Simulation summary

| Formula | Case | Functional | Remark | Result |
|---|---|---|---|---|
| bare a-InGaZnO4 surface | surface In atom (bonded to 4 O, and to F of the adsorbate; 4.1 Å below the adsorbate-free surface's top heavy atom) beside reacted HF (split into F (on In and Zn) and H (on O)), coverage = 0.86/nm2 | r²SCAN ΔSCF on r²SCAN+rVV10 geometries | its lab check passed, but had no case like this; one small patch, and a learned potential made the glass; other products may be lower | In 3d5/2 binding energy shift relative to the substrate peak 0.38 eV; initial-state contribution to the In 3d5/2 core-level shift relative to the substrate peak 0.36 eV; screening component of the substrate-referenced indium 3d5/2 binding-energy shift 0.02 eV |
| bare (111) surface of cubic bixbyite In2O3 | surface In atom (bonded to 4 O, and to Cl of the adsorbate; 1.0 Å below the adsorbate-free surface's top heavy atom) beside reacted MoO2Cl2 (split into ClMoO2 (on In and O) and Cl (on In)), coverage = 0.56/nm2 | HSE06 ΔSCF on r²SCAN+rVV10 geometries | its lab check passed, but had no case like this; other products may be lower | In 3d5/2 binding energy shift relative to the substrate peak 0.58 eV |